Compound & Space group & System & Functional & Remark & Result \\
\hline
melt-quenched amorphous InGaZnO$_{4}$ (quench rate 270 K/ps) & - & In atom (with a share of the trapped electrons; neighbours O at 2.09, 2.13 and 2.36 Å; nearest metal In at 2.74 Å; 2.5 Å from the defect) at an O vacancy holding one H (charge -1; as H on metal; the missing O was bonded to 2 In and 2 Zn; nearest metals Zn at 1.9 Å, In at 2.0 Å, In at 2.5 Å, Zn at 2.8 Å and In at 3.5 Å) & r2SCAN & such values missed their lab check, which had only other elements; a learned potential made the glass; metals trap two of the electrons, and in HSE06 such forms are almost never as stable as charge +1; includes a lasting rearrangement of the glass & ¹¹⁵In NMR quadrupolar coupling parameter C_Q -408 MHz; quadrupolar asymmetry parameter η$_{Q}$ 0.83 \\
gaseous RhCp(thf) & - & name: (cyclopentadienyl)(tetrahydrofuran)rhodium & PBE0-D3(BJ)//ωB97X-D3(BJ) & the singlet is spin-contaminated, so the true gap is probably about twice this & singlet energy relative to the triplet (without ZPE) 0.26 eV \\
bare anatase TiO2(101) & - & surface Ti atom (bonded to 5 O, and to Cl of the adsorbate; 0.5 Å below the adsorbate-free surface's top heavy atom; one of 3 alike) beside the adsorbed product of the step HfCl3* → HfCl2* + Cl* (earlier: HfCl4 dissociates at its bond to Cl), coverage 0.86 per nm² & r2SCAN on r2SCAN+rVV10 geometries & the product may have lower forms & ground-state Bader charge of Ti 2.25 e; Bader charge of Ti with the core hole (hole charge included) 2.03 e; spread of the Ti 2p3/2 initial-state shifts across like atoms (highest minus lowest) 0.20 eV \\
wurtzite ZnO & No. 186 & $\mathrm{La_{Zn}}$ & HSE06 + a hydrogenic model with r2SCAN's band mass & less sure for a partly filled d or f shell; the host's gap may be too narrow; this method missed its lab check & (0/+) defect level above the top of the valence band 2.51 eV; (0/+) defect level below the bottom of the conduction band 0.03 eV \\
gaseous ZrCl3(NSi2H6) & - & NSi2H6: disilylamido & PBE0-D3(BJ) & - & total dipole moment 2.36 D; HOMO level -8.43 eV; calculated H-L gap 6.23 eV; ZPVE 157.7 kJ mol⁻¹; standard molar entropy at 298 K 477 J/(mol K); harmonic frequency of the strongest IR band 925 1/cm \\
a-InGaZnO (In:Ga:Zn = 2:1:1) & - & O atom (bonded to 1 In, 2 Ga and 1 Zn at 1.91 to 2.28 Å), pristine, quenched model 2 & r2SCAN with semicore states & such values missed their lab check; a learned potential made the glass; the sign means little, as η is near 1 & ¹⁷O NMR quadrupolar coupling parameter C_Q -1.55 MHz \\
a Si dangling bond (backed by one Ge, one O and one Si) near the interface of HfO2/SiO2 on Si0.75Ge0.25(001) strained to Si & - & 0.6 Å into the Si0.75Ge0.25 from interface 1, the upper (001) face of Si0.75Ge0.25 against SiO2, total charge 0, reaction: Si-H + H2O → Si-OH + H2 & HSE06 & one path at one site in one model; the products have a lower arrangement; not checked against measurements & energy of the transition state relative to the final state 1.54 eV \\
α-cristobalite SiO$_{2}$(101) with 4.9 Q3 silanols (single Si-OH) per nm² & - & reaction O-SiMe3* + ZrCl4 → O-ZrCl3* + SiMe3Cl (inhibitor's displacement; following O-H* + SiMe3(NMe2) → O-SiMe3* + HNMe2; the grafted Si is bonded to one O of the surface), A = 1.63 nm² per surface cell & r2SCAN+rVV10 & - & q$_{Bader}$ of the reacting O atom at the TS -1.55 e; q$_{Bader}$ of the reacting Si atom at the TS 2.82 e; q$_{Bader}$ of the reacting Zr atom at the TS 2.52 e; q$_{Bader}$ of the reacting Cl atom at the TS -0.63 e \\
a-InGaZnO (In:Ga:Zn = 10:1:1) & - & O atom (bonded to 4 In; 2.92 Å from the defect) (the lower in shift of 2 such) at an O vacancy holding two H (charge +2; as one H on metal and a hydroxyl; the missing O was bonded to 4 In; nearest metals In at 2.1 Å, In at 2.2 Å, In at 2.3 Å, In at 2.3 Å and In at 3.4 Å) & r2SCAN & not checked against measurements; a learned potential made the glass; without the cell's charged background, about 0.2 eV higher per unit of positive charge; with the core hole its sign may differ & initial-state O 1s core-level binding energy shift relative to the O average in the defect-free film 0.39 eV; defect-induced initial-state shift in the O 1s binding energy of the same atom 0.20 eV \\
gaseous LaCl3(NCMe)⁻ & - & doublet, anion of: (acetonitrile)trichlorolanthanum & ωB97X-D3(BJ) & - & lanthanum–chlorine distance (centre to ligand) 2.677 angstrom; La–N distance 2.371 angstrom; θ$_{min}$(Cl–La–Cl) 109 °; widest angle at lanthanum between two La–Cl bonds 111 °; smallest chlorine–lanthanum–nitrogen angle 108 °; maximum Cl–La–N valence angle 109 ° \\
SiH$_{2}$Cl$_{2}$ on an initially clean (110) surface of In$_{0.5}$Ga$_{0.5}$As & - & adsorbed without dissociation, 0.69/nm² & HSE06-D3//r2SCAN+rVV10 & the same calculation in r2SCAN+rVV10 missed its lab check; the alloy is an ordered stand-in; at best metastable, as a reacted form is lower in r2SCAN+rVV10 & electronic adsorption energy ΔE$_{ads}$, exothermic negative -0.75 eV \\
wurtzite Al0.75Sc0.25N with Mg on 4.17% of the cation sites and Si on 4.17% of the cation sites & - & stress-free, one quasi-random Al32Sc12Si2Mg2N48 cell & r2SCAN+rVV10 & this method missed its lab check & electromechanical coupling coefficient k_t² 16.2 % \\
the reaction CHOH* → COH* + H* on Mo(321) & - & - & harmonic transition-state theory on rev-vdW-DF2 & this method missed its lab check on barriers & log10 of the rate constant of the forward reaction in s⁻¹ at 200 °C 10.9; log10 of the rate constant of the forward reaction in s⁻¹ at 300 °C 11.3; log10 of the rate constant of the forward reaction in s⁻¹ at 400 °C 11.6; log10 of the site-normalized backward rate constant in s⁻¹ at unit coverages, 300 °C 3.8 \\
the reaction Co(CH3C(CH2)CH3)Cl* → CoCl* + CH3C(CH2)CH3* on Al/Co-terminated CoAl(110) & - & - & harmonic transition-state theory on optB88-vdW//rev-vdW-DF2 & the same calculation in rev-vdW-DF2 missed its lab check on barriers; the saddle has no imaginary mode on a rigid slab; the program warned about an electronic state & log10 of the rate constant of the forward reaction in s⁻¹ at 200 °C 4.6; log10 of the rate constant of the forward reaction in s⁻¹ at 300 °C 5.9; log10 of the rate constant of the forward reaction in s⁻¹ at 400 °C 6.8 \\
zinc-blende GaAs & No. 216 & ($\mathrm{V_{As}}$–$\mathrm{N_{As}}$) defect complex, charge -1, atom: N with 4 Ga at 2.04 to 2.11 Å, part of the defect & r2SCAN ΔSCF & such values missed their lab check; one k-point can split like atoms by about 0.3 eV & N 1s core-level binding energy shift relative to substitutional N on the As site in charge state 0 -0.43 eV; initial-state contribution to the N 1s core-level shift relative to substitutional N on the As site in charge state 0 -0.40 eV; final-state contribution to the N 1s core-level shift relative to N on the As site in charge state 0 -0.03 eV \\
Si-terminated TiSi(210) slab with SiHCl$_{3}$ adsorbed (bulk axes b < c < a) & - & - & RPBE//rev-vdW-DF2 & the same calculation in rev-vdW-DF2 missed its lab check; some starts fell apart, so it may be short-lived & adsorbate binding energy (negative = attractive) -0.21 eV; formation energy (gas-phase references: HCl, SiH$_{4}$, H$_{2}$) -2.35 eV \\
N loss from CH$_{2}$N* to give CH$_{2}$* and N* on N-terminated ε-TaN(10$\bar{1}$1) & - & - & rev-vdW-DF2 & not checked against measurements & reaction energy at infinite separation of the adsorbed species -0.35 eV \\
Sn on In's site beside a vacancy of Se in free-standing monolayer InSe & - & - & dielectric-dependent range-separated hybrid r2SCAN & the defect holds the carrier little better than the perfect sheet does; such values missed their lab check & (+/2+) defect level above the top of the valence band -0.14 eV; (+/2+) defect level below the bottom of the conduction band 3.32 eV; ε(+2/+1) − E$_{vac}$ -7.08 eV \\
AlCp adsorbed on Al-terminated θ-CuAl2(001) & - & - & rev-vdW-DF2 & this method missed its lab check on binding energies & harmonic ΔG$_{ads}$ at 200 °C, 10 Pa -0.10 eV; harmonic ΔG$_{ads}$ at 300 °C, 10 Pa 0.14 eV; harmonic ΔG$_{ads}$ at 400 °C, 10 Pa 0.37 eV \\
a rearranged form of bare monoclinic HfO2(001), after replacing 0.9 O per nm² by 2 Cl each & - & 1.05 nm² cell & rev-vdW-DF2//r2SCAN+rVV10 & - & vacuum level offset between the modified and unmodified surfaces (modified minus unmodified), referenced to the bulk-like region of the slab 0.30 eV \\
β-Si3N4(0001) with 6.0 NH2 and 6.0 NH per nm² & - & band of the symmetric Si-Cl stretch of Cl bonded to Si (mixed with the skeletal bend at Si bonded to C, two Cl and N; one mode per cell) at the reacting site after the step N-H* + Si(nPr)Cl3 → N-Si(nPr)Cl2* + HCl, 1.5 nm² cell & PBEsol & the product may have lower forms & average bond length for the stretching mode 2.081 angstrom \\
substitutional Rh on the Ru site in amorphous Ru$_{80}$P$_{20}$ & - & averaged over sites & r2SCAN & a learned potential made the glass & atoms-in-molecules (AIM) charge on Rh -0.19 e; atoms-in-molecules (AIM) volume of Rh 14.4 Å^3; local moment on the Rh atom 0.0 μ_B; distance from Rh to its nearest neighbor 2.34 angstrom \\
wurtzite AlN with Gd on 33.3% of the cation sites & - & stress-free, one quasi-random Al32Gd16N48 cell, lowest unconstrained path found for polarization reversal in 48 formula units & HSE06 on r2SCAN+rVV10 geometries & not checked against measurements & energy barrier to polarisation reversal, ΔE$_{b}$ 18.3 meV per formula unit \\
twofold-coordinated O with a dangling bond (bonded to two Al) near the a-Al$_{2}$O$_{3}$/monolayer-WSe$_{2}$ interface & - & 1.5 Å from interface 1 on the amorphous Al$_{2}$O$_{3}$ side & HSE06+D3(BJ) & one site in one model; shallow levels aren't counted; a metastable neutral radical may be missing & most stable charge state from VBM to CBM of ML WSe$_{2}$ -1 e \\
Ru(0001) (clean surface) & - & ordered monolayer of the carboxylic acid C5H10O2 (R-COOH → RCOO* + ½ H2, R = butyl), coverage 4.54 molecules nm⁻², 2 per surface cell & rev-vdW-DF2 & this kind of calculation missed its lab check; such changes were mostly too negative & work function change upon coating -1.59 eV \\
reaction (MeCp)* + O* → cyclo[C(CH2)CHCHCHCH]* + OH* on Rh(211) & - & - & rev-vdW-DF2 & not checked against measurements & reaction energy at infinite separation of the adsorbed species -0.42 eV \\
ZrSiO4 & I41/amd & vacancy of Zr, in its lowest form at each charge & DD-r2SCAN & not checked against measurements & P$_{min}$ (q = -2, E$_{F}$ at VBM), lowest principal value of the elastic dipole tensor P$_{ij}$ (P > 0 for expansion) 1.7 eV; intermediate principal component of the defect elastic dipole in charge state -2, Fermi energy at the valence-band maximum, positive for a defect that expands the host 14.8 eV; maximum eigenvalue of the elastic dipole tensor P$_{ij}$ for q = -2 and E$_{F}$ = E$_{VBM}$ (positive = expansive) 16.1 eV \\
[Ga(C$_{3}$H$_{4}$N$_{2}$)$_{2}$(H$_{2}$O)$_{4}$]3+ cation in aqueous media & - & octahedral, singlet, ligand bound by 2 ring N, protonated at ring N ×2; ligand, in any protonation state: pyrazole & B3LYP-D4/C-PCM with no outer waters & - & O–H bond length for the most positively charged H 0.974 angstrom; ZPVE 653.6 kJ mol⁻¹; coordination number of Ga 6 \\
Ti single atom + 2 V_Se2 (adjacent columns) in free-standing 1H-MoSe$_{2}$ monolayer & - & - & RPBE on r2SCAN+rVV10 geometries & not checked against measurements; leaving the opening costs more & activation energy for penetration of the sheet from the site where it lands 0.98 eV; energy barrier for passing through the monolayer from its lowest-energy site 0.87 eV \\
monoclinic ZrO2 & P21/c & Ru on Zr's site, net spin 2 μB at charge 0 and 1 μB at charge -1 & HISS & the host also self-traps holes; such barriers missed their lab check, and real ones can be far lower & activation barrier for capture of a hole at charge -1, Marcus model 1.28 eV \\
cubic In$_{2}$O$_{3}$ & - & interstitial Li ($\mathrm{Li_{i}}$) diffusion, path: the lowest for long-range travel, charge +1 & r2SCAN & not checked against measurements & activation barrier for hopping 0.46 eV; migration volume (positive if pressure raises the barrier) -0.5 Å^3; strain derivative of the migration barrier for biaxial strain in the (001) plane (tensile positive), minimum over orientations -3 meV/%; strain derivative of the migration barrier for biaxial strain in the (001) plane (tensile positive), maximum over orientations 13 meV/%; min. dE_m/dε over orientations (uniaxial stress ∥ [110], tensile ε > 0) -34 meV/%; upper limit over orientations of the slope of hopping barrier versus tensile strain, uniaxial loading along [110] 42 meV/% \\
isolated Ti atom on a suspended pristine GaS monolayer & - & - & HSE06+rVV10 on r2SCAN+rVV10 geometries & not checked against measurements; a trap on the path costs more to leave; the highest hop lies on one face, not in the crossing & activation energy for penetration of the sheet from the site where it lands 0.02 eV \\